Simulation summary

Formula  System  Theory  Remark  Quadrupole coupling C_Q of ⁷¹Ga [MHz]  Field-gradient asymmetry η
low-density non-crystalline InGaZnO4 (mass density 5.24 g/cm³)  Ga atom (bonded to 4 O; 2.88 Å from the defect) at interstitial H (charge -1; as a hydroxyl; nearest metals Zn at 2.4 Å, Ga at 2.6 Å, In at 2.6 Å, In at 2.7 Å and Ga at 2.9 Å)  r²SCAN  such values missed their lab check; a learned potential made the glass; metals trap two of the electrons, and in HSE06 such forms are almost never as stable as charge +1; the sign means little, as η is near 1  12.4  0.90